one extra water molecule, undissociated or as two hydroxyl groups, in amorphous Ga-Zn oxide with Ga:Zn = 1:1 (at a site beside a void where it rests at charge 0 as two hydroxyls, with O bonded to Zn at 2.01 Å, Zn at 2.04 Å, Zn at 2.07 Å, and O bonded to Zn at 1.95 Å, Zn at 1.97 Å, Zn at 2.15 Å) was studied in HISS (remark: a learned potential made the glass; not checked against measurements, and a related check on crystals missed; one site in one model; includes a lasting rearrangement of the glass), where its energy difference ΔE (two hydroxyls minus intact molecule) equals -1.00 eV.

one extra water molecule, undissociated or as two hydroxyl groups, in amorphous Ga-Zn oxide with Ga:Zn = 1:2 (at a site beside a void where it rests at charge 0 as two hydroxyls, with O bonded to Ga at 1.90 Å, Zn at 2.03 Å, Zn at 2.44 Å, and O bonded to Zn at 1.99 Å, Zn at 2.05 Å, Zn at 2.36 Å) was studied in HSE06 hybrid DFT (remark: a learned potential made the glass; not checked against measurements, and a related check on crystals missed; one site in one model), where its energy difference ΔE (two hydroxyls minus intact molecule) equals -0.42 eV.